DFT results

Zn2Cd2STe3 (C2, no. 5) | DFT-HSE06 | average electron effective mass: 0.12 m₀
CdSnTeO6 (P312, no. 149) | BEEF-vdW | average electron effective mass: 0.24 m₀
Ti2Sn3S10 (P-3m1) | r2SCAN+D3(BJ) | average electron effective mass: 1.04 m₀
Sr2CN2F2 (P-3m1, no. 164) | optB88-vdW | average electron effective mass: 0.58 m₀
SrPbC4N4S4 (C2, no. 5) | optB88-vdW | average electron effective mass: 0.80 m₀
Cd3Zn3Se2Te4 (Cm, no. 8) | DFT-r2SCAN | average electron effective mass: 0.11 m₀
CaZn2PBr3 (Pm, no. 6) | r2SCAN+rVV10 | average electron effective mass: 0.22 m₀
Ba3Sr3As2PBr3 (Cm, no. 8) | DFT-r2SCAN (remark: doubtful) | average electron effective mass: 0.47 m₀
SnNbAsO6 (P312, no. 149) | DFT-r2SCAN | average electron effective mass: 0.96 m₀
Al4TiO8 (C2/m) | DFT-r2SCAN (remark: doubtful) | average electron effective mass: 2.03 m₀
InAlPSb (Pmc21) | DFT-PBEsol | average electron effective mass: 0.10 m₀
InGaAlBAsN3 (P1, no. 1) | DFT-r2SCAN | average electron effective mass: 0.24 m₀
PbZrF6 (lead zirconium fluoride) (Fm-3m, no. 225) | TASK | average electron effective mass: 2.69 m₀
BeMg3SeTe3 (P3m1) | GLLB-SC | average electron effective mass: 0.23 m₀
CaSnN2 (calcium tin nitride) (I-42d, no. 122) | mBJ | average electron effective mass: 0.38 m₀
SnGe2SeTe2 (P3m1, no. 156) | rVV10 | average electron effective mass: 0.24 m₀
MgCd2HgTe4 (magnesium cadmium mercury telluride) (I-42m, no. 121) | DFT-PBEsol | average electron effective mass: 0.07 m₀
YAgSSe (Cmm2) | DFT-r2SCAN | average electron effective mass: 0.37 m₀
In3GaTe2S2 (Cm, no. 8) | rVV10 (remark: doubtful: the gap is so narrow that the bands may be inverted) | average electron effective mass: 0.12 m₀
CsAgSiC (Ama2, no. 40) | DFT-PBEsol | average electron effective mass: 0.40 m₀
Al2InGaTe2SeS (Cm) | OFR2 | average electron effective mass: 0.34 m₀
AgHI2 (I4/mcm, no. 140) | DFT (LDA) | average electron effective mass: 0.13 m₀
Cu2CdSiS2Te2 (Fmm2, no. 42) | DFT-r2SCAN (remark: doubtful) | average electron effective mass: 0.19 m₀
Cu4Cd2SiGeS8 (Pm) | r2SCAN+D3(BJ)-ATM | average electron effective mass: 0.20 m₀
ZrTi3N4O2 (Cm) | r2SCAN+rVV10 (remark: doubtful) | average electron effective mass: 0.79 m₀
Cd3Zn4S7 (R3m) | DFT-PBEsol | average electron effective mass: 0.14 m₀
Li2TeI3Br3 (Cm) | MVS (remark: doubtful) | average electron effective mass: 1.12 m₀
In2AlGaS4 (indium aluminum gallium sulfide) (C2, no. 5) | TASK | average electron effective mass: 0.23 m₀
Ge4TeSeS4 (P1, no. 1) | DFT-r2SCAN (remark: doubtful) | average electron effective mass: 1.44 m₀
Ga4Se5S (Cm) | HSE06+D3(BJ) | average electron effective mass: 0.17 m₀
Cu2Al2SeTe3 (C2) | DFT-r2SCAN | average electron effective mass: 0.17 m₀
TlMgInI2Br4 (C2, no. 5) | DFT (LDA) | average electron effective mass: 0.66 m₀